DFT results

Calculations on Hf2NbSb (P4/mmm) with r2SCAN yield a density of states within about 0.4 eV of the Fermi level of 0.618 states/eV per atom. Calculations on Zn substituting for Ni in TiNiAl5 (P4/mmm) (1 in 4) with HSE06 yield a density of states within about 0.4 eV of the Fermi level of 0.387 states/eV per atom. Calculations on antimony on the germanium site (site 1 of 3) in La₂Cu₃MnGe₄ (C222) (substituted fraction x = 1/12) with r2SCAN yield a density of states within about 0.4 eV of the Fermi level of 0.294 states/eV per atom, a spin polarisation near the Fermi level of 12.73 %, a net spin moment of the cell of 12.31 μB and a largest spin moment on one atom of 3.967 μB. With r2SCAN, we obtain for nickel on the iron site in CoCrFeO₄ (Imma) (substituted fraction x = 1/4) (remark: not the ground state) a density of states within about 0.4 eV of the Fermi level of 0.387 states/eV per atom, a spin polarisation near the Fermi level of 9.05 %, a net spin moment of the cell of 40.34 μB and a largest spin moment on one atom of 3.872 μB. Calculations on chromium on the niobium site in niobium monosulfide (P3m1) (substituted fraction x = 1/18) with HSEsol yield a density of states within about 0.4 eV of the Fermi level of 0.442 states/eV per atom, a spin polarisation near the Fermi level of -3.49 %, a net spin moment of the cell of 3.69 μB and a largest spin moment on one atom of 3.622 μB. Calculations on silicon on the phosphorus site in BaScP₂O₈ (P3̄m1) (substituted fraction x = 1/6) with PBEsol yield a density of states within about 0.4 eV of the Fermi level of 0.694 states/eV per atom. Calculations on a neutral gold monovacancy (next to 6 Au and 8 Sc) in Sc₄Au₃Ge (R3̄m) (32-atom simulation cell) with r2SCAN+SOC (remark: doubtful: the average over energy may be far from the value at the Fermi level itself, and can even change the other way) yield a density of states within about 0.4 eV of the Fermi level of 0.728 states/eV per atom. With PBEsol, we obtain for gallium on the arsenic site (site 1 of 3) in CuGe₃As₄ (Pmn2₁) (substituted fraction x = 1/16) a density of states within about 0.4 eV of the Fermi level of 0.296 states/eV per atom. Calculations on Mg3YSc3 (P63/m) with LDA yield a density of states within about 0.4 eV of the Fermi level of 1.419 states/eV per atom. Calculations on aluminum on the platinum site (next to 3 Mg and 6 Sn) in MgPtSn (P6̄2m) (substituted fraction x = 1/9) with LDA yield a density of states within about 0.4 eV of the Fermi level of 0.349 states/eV per atom. Calculations on Y₆As₅S (C2/m) with r2SCAN+rVV10 yield a density of states within about 0.4 eV of the Fermi level of 0.166 states/eV per atom. Calculations on Cr₁₂Sn₃Si (Fm3̄) with OFR2 yield a density of states within about 0.4 eV of the Fermi level of 0.910 states/eV per atom. With r2SCAN, we obtain for copper on the magnesium site in BaCaMg (I4mm) (substituted fraction x = 1/9) a density of states within about 0.4 eV of the Fermi level of 1.017 states/eV per atom. With AM05, we obtain for TiW₂Mn (P4/nmm) a density of states within about 0.4 eV of the Fermi level of 0.611 states/eV per atom. Calculations on a neutral Au vacancy in Mg3La3PdAu2 (P31m) (54-atom cell) with rMGGAC yield a density of states within about 0.4 eV of the Fermi level of 0.850 states/eV per atom. Calculations on Fe₂Co₃Ge (P3̄m1) with r2SCAN yield a density of states within about 0.4 eV of the Fermi level of 0.309 states/eV per atom, a spin polarisation near the Fermi level of -4.78 % and a largest spin moment on one atom of 3.174 μB. With HISS, we obtain for PtCoO2 (R-3m) a density of states within about 0.4 eV of the Fermi level of 0.070 states/eV per atom. With GAM, we obtain for a neutral rhodium monovacancy in HfRhSi (Pnma) (24-atom simulation cell) a density of states within about 0.4 eV of the Fermi level of 0.656 states/eV per atom. With OFR2, we obtain for molybdenum on the ruthenium site (site 5 of 5) in Ru₅Ir₂Ni₃ (P3m1) (with 20% molybdenum) a density of states within about 0.4 eV of the Fermi level of 1.128 states/eV per atom, a spin polarisation near the Fermi level of -24.25 %, a net spin moment of the cell of 1.853 μB and a largest spin moment on one atom of 0.667 μB. With SOGGA11, we obtain for a neutral Zr-on-In antisite (site 1 of 2) in Zr12In3Ga (P4/mmm) (32-atom cell) a density of states within about 0.4 eV of the Fermi level of 1.044 states/eV per atom. With HISS, we obtain for Y₅Sc₄Rh₄ (I4/m) a density of states within about 0.4 eV of the Fermi level of 0.667 states/eV per atom. Calculations on Pb substituting for Ge in A15 Nb3Ge (Pm-3n) (1 in 8) with LDA yield a density of states within about 0.4 eV of the Fermi level of 1.109 states/eV per atom. With HSE06, we obtain for arsenic on the oxygen site in rock-salt cadmium oxide (substituted fraction x = 1/16) a density of states within about 0.4 eV of the Fermi level of 0.216 states/eV per atom. Calculations on lead on the indium site in D019 Ti₃In (P6₃/mmc) (substituted fraction x = 1/6) with optB88-vdW yield a density of states within about 0.4 eV of the Fermi level of 1.277 states/eV per atom. With r2SCAN+rVV10, we obtain for CaCo₂SiP (I4mm) a density of states within about 0.4 eV of the Fermi level of 0.548 states/eV per atom. With r2SCAN+SOC, we obtain for gallium on the silicon site (site 1 of 2) in La₂PtAl₆Si₄ (R3̄m) (substituted fraction x = 1/16) a density of states within about 0.4 eV of the Fermi level of 0.253 states/eV per atom. With r2SCAN+rVV10, we obtain for LaYNi2Ge4 (C2) a density of states within about 0.4 eV of the Fermi level of 0.390 states/eV per atom. With r2SCAN, we obtain for La₂Y₂SnGeO (Cmcm) a density of states within about 0.4 eV of the Fermi level of 0.758 states/eV per atom and an energy of mixing from La2Y2Sn2O and La2Y2Ge2O in the I4/mmm structure of 12.37 meV/atom. Calculations on Ta3NbC4 (R-3m) with MS1 yield a density of states within about 0.4 eV of the Fermi level of 0.315 states/eV per atom. With LDA, we obtain for a neutral tungsten monovacancy in W₄Mo (I4/m) (25-atom simulation cell) a density of states within about 0.4 eV of the Fermi level of 0.542 states/eV per atom. With r2SCAN-L, we obtain for rhodium on the niobium site in β-diniobium carbide (substituted fraction x = 1/18) a density of states within about 0.4 eV of the Fermi level of 0.466 states/eV per atom. Calculations on the neutral iridium self-interstitial in Ba₄Sr₅Ir (I4/mmm) (30-atom simulation cell) with HSE06 yield a density of states within about 0.4 eV of the Fermi level of 0.846 states/eV per atom.